With HSE06 defect energies in mass action, we obtain for 4H-SiC with aluminum doping of 10^17.8 cm⁻³ for a growth temperature of 1500 °C and an anion share of 1 (remark: an upper limit) a common logarithm of the compensating charge per cubic centimetre of 12.
With VASP (PBEsol with hybrid band edges), we obtain for WSe2 with 20% WS2, doped with 10^20 cm⁻³ Ta, grown at 900 °C with anion share 0.8 (remark: an upper limit) a common logarithm of the compensating charge per cubic centimetre of 12.
Calculations on WS2 containing 10^17 P atoms/cm³, grown at 900 °C and anion richness 0 (0 = anion-poor, 1 = anion-rich) with our DFT code (r²SCAN) (remark: an upper limit) yield a common logarithm of the compensating charge per cubic centimetre of 12.
With our DFT code (r²SCAN), we obtain for SnS with a SnSe content of 10% and sodium doping of 10^17.8 cm⁻³, for a growth temperature of 300 °C and an anion share of 0.85 (remark: an upper limit) a common logarithm of the compensating charge per cubic centimetre of 12.
With our DFT code (r²SCAN), we obtain for GaP grown in a hydrogen ambient (10^−2 bar, 900 °C, anion share 0.6) with Zn at a doping level of 10^17.2 cm⁻³ and given a post-growth anneal at 500 °C (remark: an upper limit) a common logarithm of the compensating charge per cubic centimetre of 12.
With our DFT code (r²SCAN), we obtain for tantalum-doped MoS2 containing 5 mol% WS2, with a dopant concentration of 10^16.8 cm⁻³, after growth in 10^−4 bar of hydrogen at 950 °C and anion share 1 followed by annealing at 675 °C (remark: hydrogen from H2 or its compound with the anion, whichever gives it the lower chemical potential; an upper limit) a common logarithm of the compensating charge per cubic centimetre of 12.
Calculations on GeO2 grown in a hydrogen ambient (10^0 bar, 1300 °C, anion share 1) with Ga at a doping level of 10^18 cm⁻³ and given a post-growth anneal at 1300 °C with our DFT code (r²SCAN) (remark: hydrogen from H2 or its compound with the anion, whichever gives it the lower chemical potential; an upper limit) yield a common logarithm of the compensating charge per cubic centimetre of 12.
With VASP (PBEsol), we obtain for GaAs containing 10^17.4 Zn atoms/cm³, grown at 400 °C and anion richness 0.7 (0 = anion-poor, 1 = anion-rich) (remark: an upper limit) a common logarithm of the compensating charge per cubic centimetre of 12.
Calculations on annealed Al-doped Ge (Al content 10^18.65 cm⁻³, growth temperature 900 °C, hydrogen pressure during growth 10^−1.5 bar, annealing temperature 725 °C) with VASP (PBEsol with hybrid band edges) (remark: an upper limit) yield a common logarithm of the compensating charge per cubic centimetre of 12.
Calculations on InSe with a GaSe content of 20% and cadmium doping of 10^15 cm⁻³, for a growth temperature of 325 °C and an anion share of 1 with our DFT code (r²SCAN) (remark: an upper limit) yield a common logarithm of the compensating charge per cubic centimetre of 12.
Calculations on germanium (dopant: gallium, concentration: 10^20.22 atoms/cm³, growth temperature: 800 °C) with HSE (25% exact exchange in Si, 33% in Ge) defect energies with mass action (remark: an upper limit) yield a common logarithm of the compensating charge per cubic centimetre of 12.
Calculations on a solid solution of 25% Ge in Si grown at 900 °C and containing 10^19.5 Ga dopant atoms per cm³ with HSE (25% exact exchange in Si, 33% in Ge) defect energies with mass action (remark: an upper limit) yield a common logarithm of the compensating charge per cubic centimetre of 12.
With our DFT code (r²SCAN), we obtain for CuAlO2, doped with 10^20.1 cm⁻³ Mg, grown at 500 °C with anion share 1 and copper share 0.5 and 10^−2 bar of hydrogen, annealed at 500 °C (remark: hydrogen from H2 or its compound with the anion, whichever gives it the lower chemical potential; an upper limit) a common logarithm of the compensating charge per cubic centimetre of 12.
With VASP (PBEsol with hybrid band edges), we obtain for MoSe2 doped with carbon to 10^17 atoms/cm³ and grown at a temperature of 900 °C (anion share 0) (remark: an upper limit) a common logarithm of the compensating charge per cubic centimetre of 12.
Calculations on Cu2O containing 10^18.5 Li atoms/cm³, grown at 750 °C and anion richness 1 (0 = anion-poor, 1 = anion-rich) with HSE06 defect energies in mass-action equilibrium yield a common logarithm of the compensating charge per cubic centimetre of 12.87.
Calculations on WSe2 containing 10^19.5 Nb atoms/cm³, grown at 700 °C and anion richness 0.5 (0 = anion-poor, 1 = anion-rich) with VASP (PBEsol) (remark: an upper limit) yield a common logarithm of the compensating charge per cubic centimetre of 12.
With our DFT code (r²SCAN), we obtain for germanium grown at 750 °C with gallium and tin doping concentrations of 10^20.45 and 10^20 cm⁻³ (remark: an upper limit) a common logarithm of the compensating charge per cubic centimetre of 12.
Calculations on BAs containing 10^19.34 Be atoms/cm³, grown at 875 °C and anion richness 0 (0 = anion-poor, 1 = anion-rich) with HSE (25% exact exchange, 33% in cubic BN) defect energies in mass action (remark: an upper limit) yield a common logarithm of the compensating charge per cubic centimetre of 12.
Calculations on MoS2, doped with 10^19 cm⁻³ Nb, grown at 475 °C with anion share 0.1 with VASP (PBEsol with hybrid band edges) (remark: an upper limit) yield a common logarithm of the compensating charge per cubic centimetre of 12.
With our DFT code (r²SCAN), we obtain for Si with 45% Ge, doped with 10^20 cm⁻³ Ga, grown at 600 °C (remark: an upper limit) a common logarithm of the compensating charge per cubic centimetre of 12.
Calculations on SnSe co-doped with 10^18.63 cm⁻³ Na and 10^19.4 cm⁻³ Pb and grown at 290 °C with an anion share of 1 with VASP (PBEsol with hybrid band edges) (remark: an upper limit) yield a common logarithm of the compensating charge per cubic centimetre of 12.
Calculations on diamond (C), doped with 10^20.05 cm⁻³ B, grown at 1700 °C with 10^−1 bar of hydrogen, annealed at 600 °C with HSE (25% exact exchange, 33% in cubic BN) defect energies in mass action (remark: hydrogen from H2 or its compound with the anion, whichever gives it the lower chemical potential; an upper limit) yield a common logarithm of the compensating charge per cubic centimetre of 12.
Calculations on GaAs containing 10^17 Ge atoms/cm³, grown at 800 °C and anion richness 0 (0 = anion-poor, 1 = anion-rich) with our DFT code (r²SCAN) (remark: an upper limit) yield a common logarithm of the compensating charge per cubic centimetre of 12.
Calculations on SnO containing 10^19.6 Li atoms/cm³, grown at 520 °C and anion richness 1 (0 = anion-poor, 1 = anion-rich) with VASP (PBEsol) (remark: an upper limit) yield a common logarithm of the compensating charge per cubic centimetre of 12.
Calculations on Si, doped with 10^19.45 cm⁻³ B, grown at 850 °C with VASP (PBEsol with hybrid band edges) (remark: an upper limit) yield a common logarithm of the compensating charge per cubic centimetre of 12.
Calculations on CuBr containing 10^15 Li atoms/cm³, grown at 150 °C and anion richness 1 (0 = anion-poor, 1 = anion-rich) with HSE (33% exact exchange) defect energies with mass action (remark: an upper limit) yield a common logarithm of the compensating charge per cubic centimetre of 12.
Calculations on SnSe with a SnS content of 30% and sodium doping of 10^18.57 cm⁻³, for a growth temperature of 300 °C and an anion share of 1 with VASP (PBEsol with hybrid band edges) (remark: an upper limit) yield a common logarithm of the compensating charge per cubic centimetre of 12.
With our DFT code (r²SCAN), we obtain for SnS containing 10^18.75 Li atoms/cm³, grown at 400 °C and anion richness 0.8 (0 = anion-poor, 1 = anion-rich) (remark: an upper limit) a common logarithm of the compensating charge per cubic centimetre of 12.
With our DFT code (r²SCAN), we obtain for GaSb containing 10^19.6 Zn atoms/cm³, grown at 600 °C and anion richness 0.5 (0 = anion-poor, 1 = anion-rich) (remark: an upper limit) a common logarithm of the compensating charge per cubic centimetre of 12.
With VASP (PBEsol), we obtain for MoSe2, doped with 10^20.7 cm⁻³ Nb, grown at 900 °C with anion share 0.8 (remark: an upper limit) a common logarithm of the compensating charge per cubic centimetre of 12.
With VASP (PBEsol with hybrid band edges), we obtain for SnS, doped with 10^16.3 cm⁻³ Tl, grown at 400 °C with anion share 1 (remark: an upper limit) a common logarithm of the compensating charge per cubic centimetre of 12.
Calculations on WS2 with 5% MoS2, doped with 10^20.46 cm⁻³ Nb, grown at 960 °C with anion share 0.85 with HSE06 defect energies with mass action (remark: an upper limit) yield a common logarithm of the compensating charge per cubic centimetre of 12.